When orthorhombic LuYCl₃F₃ in Fmm2 is calculated with PBEsol (remark: doubtful: the cell and its end members may not have kept one structure), the enthalpy of mixing ΔH_mix from the Fm3̄m end members YLuF₆ and YLuCl₆ is 6.477 meV/atom. We ran PET-MAD-S 1.6 (machine-learned potential) on tetragonal LuYCl₅F in I4mm (remark: doubtful: the cell and its end members may not have kept one structure) and found that its enthalpy of mixing ΔH_mix from the Fm3̄m end members YLuF₆ and YLuCl₆ is 11.70 meV/atom.